DFT results

Crystal	Symmetry	Theory	States at the Fermi level per eV per atom of its element (Sc 3d)	States at the Fermi level per eV per atom of its element (Ag 4d)	States at the Fermi level per eV per atom of its element (Zn 3d)
Sc₃AgZn₈	No. 160	r²SCAN	1.14	0.050	0.012